Calculated properties

We ran SevenNet-l3i5 (machine-learned potential) on Pd7Al3 (#12) (biaxial ε_∥ = -1.6%, (010) plane) and found that its energy relative to the unstrained structure is 3.912 meV per atom and its average in-plane stress (σ_xx + σ_yy)/2 (tensile > 0) is -2.756 GPa. We ran r2SCAN on 36H-SiC (biaxial ε_∥ = -2.25%, (0001) plane) and found that its energy relative to the unstrained structure is 21.46 meV per atom and its average in-plane stress (σ_xx + σ_yy)/2 (tensile > 0) is -15.41 GPa. We ran SevenNet-l3i5 (machine-learned potential) on Ti2GeN (#194) ([0001], [1-100] shear strain component = +6.75%) and found that its energy relative to the unstrained structure is 11.91 meV per atom and its shear stress is 4.331 GPa. When C18H4Cl4As4S4 (#2) (uniaxially strained by +1.5% along [001]) is calculated with rVV10, the energy relative to the unstrained structure is 0.315 meV per atom and the stress along the uniaxial loading direction (positive for tension) is 0.427 GPa. When Zr5S4 (#87) (biaxial ε_∥ = -0.75%, (001) plane) is calculated with SevenNet-l3i5 (machine-learned potential), the energy relative to the unstrained structure is 1.266 meV per atom and the average in-plane stress (σ_xx + σ_yy)/2 (tensile > 0) is -1.288 GPa. We ran PET-OMAD-S (machine-learned potential) on MgCdZn2S4 (R3m) (+1.5% biaxial strain in the (0001) plane, other dimensions held) and found that its energy relative to the unstrained structure is 4.270 meV per atom and its average in-plane stress (σ_xx + σ_yy)/2 (tensile > 0) is 2.059 GPa. When Mo15Co (#221) (uniaxially strained by -0.75% along [111]) is calculated with EAM (force field), the energy relative to the unstrained structure is 0.800 meV per atom and the stress along the uniaxial loading direction (positive for tension) is -2.228 GPa. We ran rev-vdW-DF2 on TiOCl (#59) (-2.25% axial strain along [010] at fixed cross-section) and found that its energy relative to the unstrained structure is 8.030 meV per atom and its stress along the uniaxial loading direction (positive for tension) is -6.622 GPa.